Task: estimate the r2SCAN result for L12 Ni3Fe (-3% [110] uniaxial strain, lateral dimensions fixed).
Answer: minimum optical phonon frequency ω_min at the Γ point (imaginary modes negative) 222.6 cm-1

Q: What does HSE06 give for Y2Sc2AlN5 [R3m] (under uniaxial strain of -2% in the [1-100] direction)?
A: The a is 3.197 Å, the c-axis length is 39.55 Å, the mass density is 5.119 g/cm^3, the nearest-neighbor distance averaged over all atoms is 2.227 Å, the minimum distance from Sc to its nearest neighbors is 2.227 Å and the maximum first-shell Sc–neighbour separation r_max is 2.283 Å.

Q: What does r2SCAN give for Cs2RbAsF6 [Fm-3m] (under uniaxial strain of +0.8% in the [110] direction) (remark: without LO-TO splitting)?
A: The ω_max(Γ) is 479 cm-1.

Q: What does SCAN+rVV10 give for RbY2TlS4 [P-6m2]?
A: The enthalpy of formation is -2.0 eV per atom.

Q: What does PBEsol give for Ca2LaTaO6 [R-3] (biaxially strained by -0.8% in the (0001) plane)?
A: The minimum optical phonon frequency ω_min at the Γ point (imaginary modes negative) is 116.8 cm-1, the mean electronic dielectric constant ε∞ is 4.436, the directionally averaged long-wavelength refractive index is 2.106 and the Δn (ne − no) is 0.003.

Q: What does revTPSS give for BaLuPd2P2 [P-3m1]?
A: The electronic density of states near the Fermi level (within about 0.2 eV) is 0.290 states/eV per atom.

Q: What does r2SCAN+D3(BJ)+SOC give for Hg2Zn2SSe3 [R3m]?
A: The enthalpy of formation is -0.5 eV per atom.

Task: estimate the PBEsol result for ZnAlB4 [Immm].
Answer: vL (polycrystal) 8.515 km s⁻¹, transverse wave speed cT in a polycrystalline solid 4.628 km s⁻¹ and θD from elastic constants 748.7 K

Task: estimate the r2SCAN result for Ag2Pd2Ni [P2/m] (remark: doubtful).
Answer: volume per atom 15 Å3/atom

Task: estimate the HSEsol result for Al3As2Sb [Pmn21].
Answer: calculated VBM–CBM gap 1.3 eV

Q: What does PBEsol give for NbPt2 [Immm]?
A: The electronic density of states near the Fermi level (within about 0.2 eV) is 0.539 states/eV per atom and the mean Fermi velocity ⟨vF⟩ is 6.191 10⁵ m/s.

Q: What does HISS give for ordered K2NaP0.5Sb0.5 [P-6m2]?
A: The minimum optical phonon frequency ω_min at the Γ point (imaginary modes negative) is 55.33 cm-1.